DFT results

PBEsol ΔSCF on r²SCAN+rVV10 geometries run on (111)-oriented CoSi2 with a bare surface ending in the atomic planes Si, Co, Si, Cl atom (bonded to In, and to Si of the surface; one of 2 alike) of intact adsorbed InCl3, coverage 0.91 per nm² (remark: not checked against measurements; at best metastable, as a reacted form is lower) finished: Cl 2p3/2 binding energy plus the adsorbate-free surface's work function minus the 2p3/2 binding energy of Cl bonded to In in gaseous InCl3 = -2.11 eV
HSE06 ΔSCF on r²SCAN+rVV10 geometries run on bare amorphous InGaZnO4, surface Ga atom (bonded to 4 O, and to S of the adsorbate; 1.7 Å below the adsorbate-free surface's top heavy atom) beside intact adsorbed H2S, coverage 0.86 per nm² (remark: its lab check passed, but had no case like this; one small patch, and a learned potential made the glass; its calibration, in a metal, may not carry over; at best metastable, as a reacted form is lower) finished: Ga 2p3/2 core-level binding energy (CLBE, from the surface's pre-adsorption vacuum level, aligned to one measured peak) = 1122.99 eV
r²SCAN run on Cu (Fm-3m), Ag-H pair (Ag on Cu's site and interstitial H), 108-site supercell, 2.05 Å apart, sharing 4 host neighbours, H beside 5 Cu finished: relaxation volume change ΔV_rel on pairing = 0.2 Å³, max. displacement of a matrix atom = 0.09 angstrom, net Bader charge of silver = -0.13 e, shortest Ag-Cu interatomic distance = 2.56 angstrom, distance of the silver atom from its nominal lattice position = 0.08 angstrom, net Bader charge of hydrogen = -0.26 e
ωB97M-V/SMD//B3LYP-D4 run on second intermediate in the aqueous cleavage of the Si-O bond of Si(NH2)3-OSiH3 (a cluster model of silicon oxynitride) by HF with H3O⁺, 3 further explicit waters, etchant at 1 mol/L, its parts already together, associative path; at this point: adduct finished: Wiberg bond index of the Si–O bond to the leaving group = 0.70, IAO partial charge of the central Si = 1.86 e, leaving-oxygen IAO charge = -1.02 e, Si–F Wiberg index for the newly created bond = 0.59
HSE06 run on a C dangling bond (backed by three C, a C on a Si site of the top layer) near the interface of SiO2 on the polar faces of 4H-SiC (model 4), 0.9 Å into the 4H-SiC from interface 1, the Si face, (0001), of 4H-SiC against SiO2, total charge 0, reaction: C• + HCl → C-Cl + H (remark: one path at one site in one model; not checked against measurements) finished: initial-state energy relative to the isolated neutral dangling bond and gas-phase HCl = 1.05 eV, energy of the transition state with respect to the neutral dangling bond plus free HCl = 2.47 eV, ΔE_FS vs. DB⁰ + HCl(g) = 2.22 eV, reaction energy ΔE_r with non-interacting reactants and non-interacting products = 2.15 eV
r²SCAN+rVV10 run on GeO2 in non-crystalline form, reaction Ge-O + H2O → Ge-OH + H-O of one molecule with one Ge-O bond, at one 1.75 Å bond picked as typical, with the attacked Ge bonded to 4 O, and the leaving O to 2 Ge at an angle of 132° to the bond, at the transition state (remark: a learned potential made the glass; the attacked bond doesn't fully break) finished: wavenumber of the imaginary mode with the remaining glass immobilised = 831 1/cm, Ge···O separation of the attacked centre and the leaving atom = 1.98 angstrom, r(Ge_attacked–O_molecule) = 1.94 angstrom, separation of the migrating hydrogen from the molecule-derived oxygen = 1.20 angstrom, distance between the leaving O and the transferred H = 1.22 angstrom
PBEsol run on a 6-atom Ir cluster on Ti(0001), lowest flat-lying form (remark: the program warned about an electronic state; the slab's magnetism may be an artefact) finished: closest Ir···Ir contact within the cluster = 2.61 angstrom, nearest-neighbor distance to a surface Ti atom = 2.30 angstrom, net spin magnetization of the cluster by Hirshfeld partitioning = 0.0 μB, cluster/support interaction energy with the isolated cluster kept at its adsorbed geometry (positive for attraction) = 38.78 eV
r²SCAN run on α-quartz silicon dioxide, pair made of nitrogen replacing oxygen and carbon replacing silicon, charge -1, atom: Si with 1 N at 1.63 Å and 3 O at 1.65 to 1.66 Å, 1.6 Å from the defect finished: ground-state q_Bader(Si) = 3.18 e, change in Si Bader charge relative to the perfect crystal = -0.05 e
ωB97M-V/C-PCM//B3LYP-D4 run on aqueous-phase hydrolysis of the Si-C linkage by H3O⁺ in the Si(OSiH3)(OH)2-CH3 cluster representing a low-κ organosilicate dielectric, 3 further explicit waters, etchant at 1 mol/L, dissociative path (remark: this method missed its lab check; probably too high, as the hydronium must stay beside the bond) finished: Gibbs free energy barrier at 25 °C (largest rise from the reactants or any preceding minimum) = 174.2 kJ/mol, lg(k/s⁻¹) per bond from Eyring theory at 25 °C and c(etchant) = 1 mol/L = -17.7
transition-state theory on HSE06-D3(BJ)//r²SCAN+rVV10 run on Si0.5Ge0.5(100), with OH on each dimer's Si and H on its Ge, on alternate sides of the row, etch step (*Ge)(*GeH)(*Si)Si(OH) + HF(g) → (*Ge)(*Si)SiF(OH) + *GeH2 (HF breaking the Si-Ge dimer bond), at the Si that starts bonded to O at 1.66, Si at 2.36, Ge at 2.40 and Ge at 2.46 Å, whose 2.46 Å bond breaks, 1.22 nm² cell (remark: r2SCAN+rVV10 missed its lab check on barriers; one random arrangement of the alloy) finished: log10 of the forward rate per vacant site (s⁻¹) from the gas at a reactant partial pressure of 1 Torr and 25 °C = -15.6, log10 of the forward rate per vacant site (s⁻¹) from the gas at a reactant partial pressure of 1 Torr and 250 °C = -7.8, log10 of the forward rate per vacant site (s⁻¹) from the gas at a reactant partial pressure of 1 Torr and 600 °C = -3.5, base-10 logarithm of the first-order rate constant in s⁻¹ for reaction of the adsorbed reactant at 25 °C = -14.7, base-10 logarithm of the first-order rate constant in s⁻¹ for reaction of the adsorbed reactant at 250 °C = -2.9, base-10 logarithm of the first-order rate constant in s⁻¹ for reaction of the adsorbed reactant at 600 °C = 3.5
r²SCAN+rVV10//rev-vdW-DF2 run on zirconium triiodide (P6_3/mcm, No. 193) (remark: not checked against measurements; has imaginary modes) finished: harmonic formation enthalpy at 298 K relative to solid Zr and gaseous I2 at 1 bar = -1.403 eV per atom
RPBE//rev-vdW-DF2 run on Ni(CO)* → Ni* + CO* on the Ni(111) surface (remark: the saddle has no imaginary mode on a rigid slab) finished: reaction barrier measured from the adsorbed reactant = 0.01 eV
LAK ΔSCF on r²SCAN geometries run on amorphous In-Ga-Zn-O (In:Ga:Zn = 1:1:2), Zn atom (with a share of the trapped electrons; neighbours O at 1.91, 1.98 and 2.08 Å; nearest metal Zn at 2.61 Å; 4.59 Å from the defect) at interstitial H (charge -1; as a hydroxyl; nearest metals In at 2.5 Å, In at 2.6 Å, Zn at 2.6 Å, Zn at 2.8 Å and In at 2.9 Å) (remark: not checked against measurements; a learned potential made the glass; metals trap two of the electrons, and in HSE06 such forms are almost never as stable as charge +1; without the cell's charged background, about 0.2 eV higher per unit of positive charge) finished: ΔBE(Zn 2p) relative to the Zn mean in the defect-free film = -0.30 eV
LDA on PBEsol geometries run on vanadium disilicide (P6_222, No. 180), randomly placed Si atoms on V sites, 12.2 per 100 lattice sites, or 37% of the V sites (remark: the lattice partly rebuilt itself on relaxing; not fully relaxed) finished: electronic density of states at the Fermi energy, N(E_F) = 0.44 states/(eV atom)
r²SCAN run on amorphous In-Ga-Zn oxide (In:Ga:Zn = 5:1:3), 12 non-hydroxyl O atoms (those within 4 Å of the defect) at interstitial H (charge +1; as a hydroxyl; nearest metals Zn at 2.4 Å, In at 2.5 Å, In at 2.8 Å, In at 3.0 Å and In at 3.1 Å) (remark: not checked against measurements; a learned potential made the glass; without the cell's charged background, about 0.2 eV higher per unit of positive charge) finished: average initial-state O 1s core-level binding energy shift relative to the same atoms in the defect-free structure = 0.10 eV
HSE06 run on an O vacancy holding one H in amorphous Ga2O3, mean over sites, Fermi level at the conduction band minimum, against ½O2 and ½H2 (remark: a learned potential made the glass; not checked against measurements) finished: formation energy at charge +1 = 4.25 eV, formation energy at charge -1 = 4.33 eV
r²SCAN run on zirconium (P6_3/mmc, No. 194), slip by 1/3[1-100] on (0001), under 2% tensile biaxial strain in the plane finished: slip vector magnitude = 1.911 angstrom
r²SCAN with HSE06 band edges run on cubic STO, lanthanum replacing titanium (remark: this method missed its lab check) finished: highest thermodynamically stable charge state = 1 e, minimum stable charge state = -1 e
HSE06 run on tetragonal (P42/nmc) ZrO2 with S on 3.12% of the anion sites, stress-free, Zr32O62S2 cell (remark: the same calculation in r2SCAN+rVV10 missed its lab check; the tetragonal cell is distorted, and is tetragonal only on average; functionals disagree widely) finished: average clamped static dielectric constant = 32.7, smallest principal component of the clamped static dielectric tensor = 20.2, intermediate principal value of the clamped static dielectric tensor = 37.5, highest principal static relative permittivity at constant strain = 40.4
LAK ΔSCF on r²SCAN geometries run on amorphous In-Ga-Zn-O (In:Ga:Zn = 2:1:1), O atom (of a hydroxyl; neighbours In at 2.13 Å (which has 4 O), In at 2.39 Å (6 O), In at 2.57 Å (6 O); H at 0.968 Å; 0.97 Å from the defect) at interstitial H (charge +1; as a hydroxyl; nearest metals In at 2.6 Å, In at 2.8 Å, In at 2.8 Å, In at 3.0 Å and Ga at 3.1 Å) (remark: a learned potential made the glass; without the cell's charged background, about 0.2 eV higher per unit of positive charge) finished: ΔBE(O 1s) relative to the O mean in the defect-free film = 2.08 eV
r²SCAN+rVV10//rev-vdW-DF2 run on surface step AlH3* + RhCl3* → AlH3Cl* + RhCl2* on the Al/Rh-terminated (110) face of RhAl (remark: this method puts whole depositions too far uphill) finished: energy change of the surface reaction, each species adsorbed on its own = -1.05 eV
HSE06 at r²SCAN's lattice run on Si2N2O (Cmc21), vacancy of O next to interstitial H, charge +1, Cs symmetry, local vibrational mode: the highest of 2 (remark: the H fills the vacancy; rough, as the stretch pulls hard on its neighbours) finished: harmonic frequency ω = 1537 1/cm
PBE0-D3(BJ)//ωB97X-D3(BJ) run on bond scission in a free CoI(CO) molecule to form CoI and CO (remark: not checked against measurements) finished: bond strength (BDE, 0 K) = 1.89 eV
r²SCAN+rVV10 run on pristine TiN(100), full inhibitor layer of benzotriazole (bound by benzotriazole → C6H4N3* + ½ H2), 1.78 nm² cell, 5.0 molecules per nm² (remark: this method missed its lab check on layers' densities and losses; its electronic state is in doubt) finished: mean energy of reaction per molecule = -2.02 eV, re-adsorption reaction energy of the least strongly bound molecule = -1.25 eV
B2GP-PLYP-D3(BJ)//ωB97X-D3(BJ) run on the gas-phase ion-pair formation e⁻ + IrCp(OH2) → IrCp⁻ + H2O⁺ + e⁻ (remark: not checked against measurements; a ground state's spin is unsure) finished: reaction threshold energy from thermochemistry at 0 K = 12.25 eV
RPBE on rescaled r²SCAN geometries run on NbSi2 (P6222), free-standing 0.45 nm diameter [10-10] nanowire, 9 atoms per repeat, as Nb3Si6, 300 K, current along the wire (remark: not checked against measurements; partly reconstructed from the ideal cut) finished: ballistic conductance = 1.70 G₀, specific ballistic conductance G_b/A = 0.821 ×10¹⁵ S/m², ballistic G/A as a fraction of the bulk value = 2.40, conductivity ratio σ/σ_bulk assuming equal, constant relaxation times = 3.75
PBE0-D3(BJ)//ωB97X-D3(BJ) run on dissociative ionization of gaseous TeOF into TeO + F⁺ + 2 e⁻ by electron impact (remark: not checked against measurements) finished: reaction threshold energy from thermochemistry at 0 K = 21.03 eV
HSE06 run on monoclinic hafnia, cobalt replacing hafnium, charge +1, spin 1, about C1 symmetry, nucleus: O with 1 Co at 1.89 Å and 3 Hf at 2.18 to 2.30 Å, 1.89 Å from the atom with the most spin (remark: a lower, rearranged state exists; the ground state is unsure) finished: p-orbital spin population in the atom's PAW sphere = -0.071 electrons
RPBE//rev-vdW-DF2 run on NH2 adsorbed on the Ru(0001) surface with 1.9 preadsorbed Cp ligands per nm², 1.59 nm² cell (remark: the same calculation in rev-vdW-DF2 missed its lab check on clean surfaces) finished: E_form using NH3 gas and H2 gas as references = 0.03 eV
scalar-relativistic MP2 run on Ga–Nb pair (neutral atoms, isolated), lowest electronic state found, relative to the separate atoms (remark: not checked against measurements) finished: interaction energy ΔE_int at 0.45 Å = 2706.4 eV, interaction energy ΔE_int at 0.5 Å = 1996.9 eV, interaction energy ΔE_int at 0.6 Å = 1074.0 eV, interaction energy ΔE_int at 0.7 Å = 593.8 eV, interaction energy ΔE_int at 0.8 Å = 351.0 eV, interaction energy ΔE_int at 0.9 Å = 218.3 eV
HSE06-D3(BJ)//r²SCAN+rVV10 run on amorphous Al2O3 surface with an OH density of 7.2 nm⁻², reaction O-H* + butanal → O-(butanal·H)*, 1.11 nm² cell (remark: r2SCAN+rVV10 missed its lab check on barriers; includes a surface proton's move; one patch of a glass that a learned potential made; other bonds change too; the slab has a lower form) finished: activation barrier relative to the adsorbed state = 1.03 eV
PBEsol (partly with r²SCAN force constants) + T-matrix and Boltzmann transport run on ZB gallium(III) arsenide, zinc replacing gallium, charge -1, no free-carrier scattering, 1e20 defects/cm³ (remark: the same calculation in r2SCAN missed its lab check on dopants that give free carriers; the defect's scattering is probably a little low; the change in the bonds probably reaches beyond the atoms calculated) finished: lattice thermal conductivity κ_L at 300 K including only the force-constant perturbation of the defect = 32.8 W m-1 K-1